First-principles data

Formula & Space group & Case & Functional & C vacancy formation energy with RPA correction [eV] \\
\hline
monoclinic C3 U1 Zr2 & C2/m, no. 12 & neutral V(C) & r2SCAN with the RPA's correction & 2.24 \\